Calculated properties

DFT (r2SCAN) predicts that an O atom (bonded to 1 In, 1 Ga and 1 Zn; 3.26 Å from the defect) at interstitial H (charge +1; as a hydroxyl; nearest metals Ga at 2.3 Å, Zn at 2.4 Å, Zn at 2.5 Å, Zn at 2.7 Å and Ga at 2.9 Å) in amorphous InGaZnO_x (In/Ga/Zn molar ratio 1/3/2) (remark: such values missed their lab check; a learned potential made the glass; includes a lasting rearrangement of the glass) has a ¹⁷O quadrupole coupling constant (C_Q) of 6.40 MHz and an asymmetry parameter of the nuclear quadrupole interaction of 0.45.
DFT (r2SCAN) gives an O atom (bonded to 1 In, 1 Ga and 1 Zn at 1.91 to 2.16 Å) in amorphous InGaZnO_x (In/Ga/Zn molar ratio 2/1/1) (defect-free, quenched sample 8) (remark: such values missed their lab check; a learned potential made the glass) a ¹⁷O quadrupole coupling constant (C_Q) of 5.00 MHz and an asymmetry parameter of the nuclear quadrupole interaction of 0.76.
HSE06 on r2SCAN geometries gives an O atom (bonded to 2 Ga and 1 Zn; 2.91 Å from the defect) at an O vacancy (charge 0; the missing O was bonded to 1 Ga and 2 Zn; nearest metals Ga at 1.5 Å, Zn at 1.5 Å, Zn at 1.8 Å, Ga at 3.1 Å and Zn at 3.2 Å) in a-GaZnO (Ga:Zn = 1:5) (remark: such values missed their lab check; a learned potential made the glass) a ¹⁷O quadrupole coupling constant (C_Q) of 4.25 MHz.
LAK on r2SCAN geometries gives an O atom (bonded to 3 In; 3.28 Å from the defect) at an O vacancy holding one H (charge +1; as H on metal; the missing O was bonded to 4 In; nearest metals In at 2.0 Å, In at 2.4 Å, In at 2.5 Å, In at 2.7 Å and Zn at 3.1 Å) in a-InZnO (In:Zn = 5:1) (remark: such values missed their lab check; a learned potential made the glass) a ¹⁷O quadrupole coupling constant (C_Q) of 4.68 MHz.
DFT (r2SCAN) gives an O atom (bonded to 1 In and 3 Zn; 3.98 Å from the defect) at interstitial H (charge -1; as H on metal; nearest metals Zn at 1.7 Å, Zn at 1.8 Å, In at 2.9 Å, Zn at 3.0 Å and Zn at 3.2 Å) in a-InZnO (In:Zn = 1:2) (remark: such values missed their lab check; a learned potential made the glass; usually not the lowest form at this charge; the sign means little, as η is near 1) a ¹⁷O quadrupole coupling constant (C_Q) of 1.32 MHz and an asymmetry parameter of the nuclear quadrupole interaction of 0.99.
DFT (r2SCAN) gives an O atom (bonded to 1 In, 1 Ga and 2 Zn; 3.08 Å from the defect) at interstitial H (charge +1; as a hydroxyl; nearest metals In at 2.3 Å, In at 2.5 Å, In at 2.6 Å, Zn at 2.7 Å and In at 2.8 Å) in amorphous InGaZnO_x (In/Ga/Zn molar ratio 3/2/1) (remark: such values missed their lab check; a learned potential made the glass) a ¹⁷O quadrupole coupling constant (C_Q) of 2.38 MHz and an asymmetry parameter of the nuclear quadrupole interaction of 0.09.
LAK on r2SCAN geometries predicts that an O atom (bonded to 1 In and 3 Zn; 3.06 Å from the defect) at an O vacancy holding one H (charge +1; as H on metal; the missing O was bonded to 1 In and 2 Zn; nearest metals Zn at 1.9 Å, In at 1.9 Å, Zn at 2.4 Å, In at 3.4 Å and In at 3.5 Å) in amorphous In-Zn oxide (In:Zn = 2:1) (remark: such values missed their lab check; a learned potential made the glass) has a ¹⁷O quadrupole coupling constant (C_Q) of 1.60 MHz.
DFT (r2SCAN) predicts that an O atom (bonded to 1 Ga and 2 Zn at 1.81 to 1.91 Å) in amorphous In-Ga-Zn oxide (In:Ga:Zn = 3:1:1) (defect-free, quenched sample 6) (remark: such values missed their lab check; a learned potential made the glass) has a ¹⁷O quadrupole coupling constant (C_Q) of 5.18 MHz and an asymmetry parameter of the nuclear quadrupole interaction of 0.46.
DFT (r2SCAN) gives an O atom (neighbours In at 2.10 Å (which has 6 O), In at 2.15 Å (6 O), In at 2.18 Å (5 O), In at 2.45 Å (6 O); 2.57 Å from the defect) at interstitial H (charge -1; as H on metal; nearest metals In at 1.9 Å, In at 2.0 Å, In at 2.8 Å, In at 3.3 Å and In at 3.6 Å) in amorphous In2O3 (remark: such values missed their lab check; a learned potential made the glass; usually not the lowest form at this charge) a ¹⁷O quadrupole coupling constant (C_Q) of 3.23 MHz and an asymmetry parameter of the nuclear quadrupole interaction of 0.70.
LAK on r2SCAN geometries gives an O atom (bonded to 2 Ga and 1 Zn; to 2 Ga and 2 Zn without the defect; 3.88 Å from the defect) at an O vacancy (charge 0; the missing O was bonded to 4 Zn; nearest metals Zn at 1.5 Å, Zn at 1.6 Å, Zn at 1.9 Å, Zn at 2.2 Å and Zn at 3.1 Å) in a-GaZnO (Ga:Zn = 1:2) (remark: such values missed their lab check; a learned potential made the glass) a ¹⁷O quadrupole coupling constant (C_Q) of -3.71 MHz.
DFT (r2SCAN) predicts that an O atom (bonded to 3 Ga at 1.81 to 1.88 Å) in a-GaZnO (Ga:Zn = 2:1) (defect-free, quenched sample 4) (remark: such values missed their lab check; a learned potential made the glass) has a ¹⁷O quadrupole coupling constant (C_Q) of 5.05 MHz and an asymmetry parameter of the nuclear quadrupole interaction of 0.32.
HSE06 on r2SCAN geometries predicts that an O atom (bonded to 1 In and 2 Ga at 1.85 to 2.28 Å) in a-InGaO (In:Ga = 1:2) (defect-free, quenched sample 3) (remark: such values missed their lab check; a learned potential made the glass) has a ¹⁷O quadrupole coupling constant (C_Q) of 3.08 MHz.
HSE06 on r2SCAN geometries predicts that an O atom (bonded to 3 Ga; 2.83 Å from the defect) at an O vacancy (charge +2; the missing O was bonded to 3 Ga; nearest metals Ga at 2.2 Å, Ga at 2.5 Å, Ga at 2.5 Å, Ga at 3.0 Å and Ga at 3.6 Å) in Ga$_{2}$O$_{3}$ in the amorphous state (remark: such values missed their lab check; a learned potential made the glass) has a ¹⁷O quadrupole coupling constant (C_Q) of 5.10 MHz.
DFT (r2SCAN) predicts that an O atom (bonded to 1 In and 2 Ga; 3.01 Å from the defect) at interstitial H (charge -1; as a hydroxyl; nearest metals Zn at 2.3 Å, Zn at 2.4 Å, In at 2.4 Å, Zn at 2.5 Å and Ga at 3.3 Å) in amorphous InGaZnO_x (In/Ga/Zn molar ratio 2/1/2) (remark: such values missed their lab check; a learned potential made the glass; it may ionize in a larger cell; metals trap two of the electrons, and in HSE06 such forms are almost never as stable as charge +1) has a ¹⁷O quadrupole coupling constant (C_Q) of 5.33 MHz and an asymmetry parameter of the nuclear quadrupole interaction of 0.38.
HSE06 on r2SCAN geometries gives an O atom (bonded to 4 In; 2.74 Å from the defect) at interstitial H (charge -1; as H on metal; nearest metals In at 1.9 Å, Zn at 2.0 Å, In at 2.2 Å, In at 3.0 Å and In at 3.4 Å) in amorphous In-Zn oxide (In:Zn = 1:1) (remark: such values missed their lab check; a learned potential made the glass; usually not the lowest form at this charge; includes a lasting rearrangement of the glass) a ¹⁷O quadrupole coupling constant (C_Q) of 2.42 MHz.
HSE06 on r2SCAN geometries gives an O atom (bonded to 1 In and 2 Ga; 3.49 Å from the defect) at an O vacancy (charge +2; the missing O was bonded to 4 In; nearest metals In at 2.0 Å, In at 2.3 Å, In at 2.3 Å, In at 2.4 Å and Ga at 3.8 Å) in amorphous InGaZnO_x (In/Ga/Zn molar ratio 2/3/1) (remark: such values missed their lab check; a learned potential made the glass; includes a lasting rearrangement of the glass) a ¹⁷O quadrupole coupling constant (C_Q) of 5.66 MHz.
DFT (r2SCAN) gives an O atom (bonded to 2 In and 1 Ga; 3.75 Å from the defect) at interstitial H (charge +1; as a hydroxyl; nearest metals In at 2.4 Å, In at 2.4 Å, In at 2.7 Å, Ga at 2.7 Å and Ga at 2.9 Å) in a-InGaO (In:Ga = 2:1) (remark: such values missed their lab check; a learned potential made the glass) a ¹⁷O quadrupole coupling constant (C_Q) of 3.82 MHz and an asymmetry parameter of the nuclear quadrupole interaction of 0.61.
HSE06 on r2SCAN geometries gives an O atom (bonded to 1 In and 2 Ga at 1.86 to 2.17 Å) in amorphous In-Ga oxide (In:Ga = 1:1) (defect-free, quenched sample 5) (remark: such values missed their lab check; a learned potential made the glass) a ¹⁷O quadrupole coupling constant (C_Q) of 4.76 MHz.
HSE06 on r2SCAN geometries gives an O atom (bonded to 2 In, 1 Ga and 1 Zn at 1.87 to 2.15 Å) in amorphous InGaZnO_x (In/Ga/Zn molar ratio 4/1/1) (defect-free, quenched sample 5) (remark: such values missed their lab check; a learned potential made the glass) a ¹⁷O quadrupole coupling constant (C_Q) of 3.35 MHz.
HSE06 on r2SCAN geometries gives an O atom (bonded to 1 In, 1 Ga and 1 Zn; to 1 In, 1 Ga and 2 Zn without the defect; 2.50 Å from the defect) at an O vacancy (charge +2; the missing O was bonded to 1 Ga and 2 Zn; nearest metals Zn at 2.3 Å, Zn at 2.4 Å, Ga at 2.5 Å, Zn at 2.9 Å and Ga at 3.0 Å) in amorphous InGaZnO_x (In/Ga/Zn molar ratio 1/3/6) (remark: such values missed their lab check; a learned potential made the glass) a ¹⁷O quadrupole coupling constant (C_Q) of 4.49 MHz.
HSE06 on r2SCAN geometries gives an O atom (bonded to 2 In and 1 Ga; 3.94 Å from the defect) at interstitial H (charge +1; as a hydroxyl; nearest metals Ga at 2.3 Å, In at 2.5 Å, Zn at 2.5 Å, In at 2.8 Å and In at 3.4 Å) in InGaZnO$_{4}$ in the amorphous state (remark: such values missed their lab check; a learned potential made the glass; includes a lasting rearrangement of the glass) a ¹⁷O quadrupole coupling constant (C_Q) of 4.11 MHz.
LAK on r2SCAN geometries predicts that an O atom (bonded to 1 In and 3 Zn; 3.13 Å from the defect) at an O vacancy (charge 0; the missing O was bonded to 3 In and 1 Zn; nearest metals Zn at 1.9 Å, In at 1.9 Å, In at 2.1 Å, In at 2.3 Å and Ga at 3.3 Å) in amorphous In-Ga-Zn oxide (In:Ga:Zn = 2:1:3) (remark: such values missed their lab check; a learned potential made the glass) has a ¹⁷O quadrupole coupling constant (C_Q) of -1.88 MHz.
DFT (r2SCAN) gives an O atom (neighbours Ga at 1.80 Å (which has 4 O), Zn at 1.96 Å (3 O), Ga at 2.07 Å (6 O); 2.69 Å from the defect) at an O vacancy holding two H (charge 0; as two H on metals; the missing O was bonded to 2 Ga and 1 Zn; nearest metals Ga at 1.7 Å, Zn at 2.6 Å, Ga at 2.6 Å, Ga at 3.1 Å and Ga at 3.1 Å) in amorphous InGaZnO_x (In/Ga/Zn molar ratio 1/2/1) (remark: such values missed their lab check; a learned potential made the glass; includes a lasting rearrangement of the glass) a ¹⁷O quadrupole coupling constant (C_Q) of 5.45 MHz and an asymmetry parameter of the nuclear quadrupole interaction of 0.54.
DFT (r2SCAN) gives an O atom (bonded to 2 In and 2 Ga at 1.97 to 2.17 Å) in amorphous InGaZnO_x (In/Ga/Zn molar ratio 1/4/1) (defect-free, quenched sample 4) (remark: such values missed their lab check; a learned potential made the glass; the sign means little, as η is near 1) a ¹⁷O quadrupole coupling constant (C_Q) of 1.61 MHz and an asymmetry parameter of the nuclear quadrupole interaction of 1.